First-principles data

Within r²SCAN, Fe9Ir3B4 [Pm] is found to have a K_0 of 231 GPa.
A neutral missing N atom (v_N) in Ti4CuN2 [R-3m] was studied in r²SCAN, where its total magnetic moment change ΔM upon vacancy formation equals -2.04 Bohr magnetons.
Within r2SCAN+rVV10, Zn2Si2AsP3 [C2] is found to have a D_calc of 3.81 g/cm³, an energy above the lowest-energy combination of other phases of 4 meV/atom and a cohesive energy of the solid of 3.70 eV atom⁻¹.
UNiIr2 [P4/mmm] was studied in r²SCAN, where its magnetic moment per atom equals 0.09 μ_B/atom.
Within r²SCAN, a (101)-oriented beta-BaB4O7 surface (remark: with the H2O split) is found to have an E_ad of H2O on a metal(loid) cation of -1.09 eV and a cation-site adsorption energy of H2O relative to that of NH3 of -0.23 eV.
A neutral Ru vacancy in SrRu2Sb2 [I4/mmm] (Ru-rich) was studied in r2SCAN+rVV10, where its formation energy E_f equals 0.09 eV.
Within r²SCAN, Ti2Sn [P6_3/mmc] is found to have an elongation of the equilibrium morphology of 1.06, a Wulff shape flatness of 1, a percentage area of the main crystallographic form in the equilibrium habit of 52 %, a mean specific surface energy of the Wulff polyhedron of 1.552 J/m^2, a formation energy of a 5 nm nanoparticle of -0.143 eV atom⁻¹ and a Wulff shape sphericity Ψ of 0.94.
Within r²SCAN, Pd4Au3In [I4/mmm] is found to have a shear modulus of elasticity of 43 GPa and a Young's modulus E of 119 GPa.